Crystal; Symmetry; Case; Functional; Remark; Result
Ni6In2SnSb; Pmm2; neutral V_In (site 1 of 2), 30-site supercell; OFR2; -; electronic density of states near the Fermi level (within about 0.4 eV) 0.719 states/eV per atom
IrBi2O6; Pc; -; PBEsol; -; electronic density of states near the Fermi level (within about 0.4 eV) 0.509 states/eV per atom
Zr2NbPt9; P4/mmm; neutral C_i, 24-site supercell; HSE03; doubtful: the average over energy may be far from the value at the Fermi level itself, and can even change the other way; electronic density of states near the Fermi level (within about 0.4 eV) 0.329 states/eV per atom
Mg2Au4Sn; C2/m; -; PBEsol; -; electronic density of states near the Fermi level (within about 0.4 eV) 0.300 states/eV per atom
MgMoPt6; P4/mmm; neutral Mg_Pt (next to 4 Mo and 8 Pt), 32-site supercell; HSE06; -; electronic density of states near the Fermi level (within about 0.4 eV) 0.407 states/eV per atom
In5Sn3; P4/mmm; Pb_Sn (site 1 of 2), with 16.7% lead; r²SCAN+SOC; -; electronic density of states near the Fermi level (within about 0.4 eV) 0.471 states/eV per atom
SrAuN; P4/nmm; -; PBEsol; -; electronic density of states near the Fermi level (within about 0.4 eV) 0.752 states/eV per atom
Ca2MgAu3Al4; C222; Sn substituting for Al (site 3 of 3), 1 in 12; BEEF-vdW; -; electronic density of states near the Fermi level (within about 0.4 eV) 0.491 states/eV per atom
CuZnAs; F-43m; Ga substituting for Zn, 1 in 8; MS-B86bl; -; electronic density of states near the Fermi level (within about 0.4 eV) 0.247 states/eV per atom
ZrNbW2N4; P-6m2; neutral W_Nb, 32-site supercell; HSE06; -; electronic density of states near the Fermi level (within about 0.4 eV) 0.231 states/eV per atom
Sr2Cu4GaSn3; P-4m2; -; MS-B86bl; -; electronic density of states near the Fermi level (within about 0.4 eV) 0.418 states/eV per atom
Sc2Rh4ZnSn; R-3m; Li_Zn, sublattice concentration 1/4; HSE03; -; electronic density of states near the Fermi level (within about 0.4 eV) 0.165 states/eV per atom
Ti2Ir2Sn; P4/mbm; neutral V_Ir, 30-site supercell; r2SCAN; -; electronic density of states near the Fermi level (within about 0.4 eV) 0.482 states/eV per atom
AuTeSe; P2/c; neutral V_Au (4-fold site), 24-site supercell; r2SCAN; -; electronic density of states near the Fermi level (within about 0.4 eV) 0.419 states/eV per atom
WMo2VSe8; P3m1; neutral Se vacancy (site 5 of 8), 36-atom cell; r²SCAN+rVV10; -; "electronic density of states near the Fermi level (within about 0.4 eV) 0.146 states/eV per atom; spin polarization ratio near the Fermi energy -18.31 %; total magnetic moment per cell 2.953 μ_B; largest local spin magnetic moment μ_spin 1.080 μ_B"
Ca3Cu2Zn2Sb4; P-3m1; Li substituting for Zn, 1 in 6; HSE06; -; electronic density of states near the Fermi level (within about 0.4 eV) 0.125 states/eV per atom
TaRh2; P6_3/mmc; neutral V_Rh (14-fold site), 36-site supercell; HSE06; -; electronic density of states near the Fermi level (within about 0.4 eV) 0.485 states/eV per atom
SrPt4Ge12; Im-3; Ga_Ge, sublattice concentration 1/24; PBEsol; -; electronic density of states near the Fermi level (within about 0.4 eV) 0.469 states/eV per atom
MgPt7; Fm-3m; Cu_Pt (next to 12 Pt), sublattice concentration 1/28; PBEsol; -; electronic density of states near the Fermi level (within about 0.4 eV) 0.992 states/eV per atom
ScPd9Ag2; P4/mmm; Cd substituting for Ag, 1 in 8; HSE06; -; electronic density of states near the Fermi level (within about 0.4 eV) 0.605 states/eV per atom
Ti4Zr2Co5Rh; I4/mmm; -; HSE06; -; electronic density of states near the Fermi level (within about 0.4 eV) 0.562 states/eV per atom
Ba4As; R-3m; La_Ba (12-fold site), sublattice concentration 1/28; r²SCAN+SOC; -; electronic density of states near the Fermi level (within about 0.4 eV) 1.168 states/eV per atom
Ta8Nb2C5; P-1; neutral Ta_Nb, 30-site supercell; r²SCAN+SOC; -; electronic density of states near the Fermi level (within about 0.4 eV) 0.242 states/eV per atom
TiClI2; Ama2; Zr_Ti, sublattice concentration 1/8; r2SCAN; doubtful: the cells may differ in a second way, such as a distortion that only some of them made, so their differences needn't come from the stated change; "electronic density of states near the Fermi level (within about 0.4 eV) 0.374 states/eV per atom; spin polarization ratio near the Fermi energy 68.15 %; largest local spin magnetic moment μ_spin 1.004 μ_B"
Nb2Cr3Co; R-3m; Fe_Co, sublattice concentration 1/4; r²SCAN+rVV10; doubtful: the cells may be in different spin or electronic states, so their differences needn't come from the stated change; "electronic density of states near the Fermi level (within about 0.4 eV) 0.839 states/eV per atom; total magnetic moment per cell 13.44 μ_B"
Sc3Cu2Zn; P4/mmm; -; vdW-DF-cx; -; electronic density of states near the Fermi level (within about 0.4 eV) 0.847 states/eV per atom
Ca3Pt2Ge3; P2_1/m; neutral Pt_i, 32-site supercell; TM; -; electronic density of states near the Fermi level (within about 0.4 eV) 0.479 states/eV per atom
NiAs-type ScTe; -; W_Sc, sublattice concentration 1/24; PBEsol; -; electronic density of states near the Fermi level (within about 0.4 eV) 0.784 states/eV per atom
Y3PtAuAgIn3; P3; neutral Y_i, 27-site supercell; HSE06; -; electronic density of states near the Fermi level (within about 0.4 eV) 0.344 states/eV per atom
ErNi2P2; I4/mmm; Zn_Ni, with 25% zinc; v2-sregTM; -; "electronic density of states near the Fermi level (within about 0.4 eV) 0.941 states/eV per atom; spin polarization ratio near the Fermi energy -63.63 %; total magnetic moment per cell 5.234 μ_B; largest local spin magnetic moment μ_spin 2.702 μ_B"
Au3In4Sn2; P-3m1; -; r2SCAN; -; electronic density of states near the Fermi level (within about 0.4 eV) 0.334 states/eV per atom
Ta2Ni2GeSi; Pmc2_1; -; MS-B86bl; -; electronic density of states near the Fermi level (within about 0.4 eV) 0.551 states/eV per atom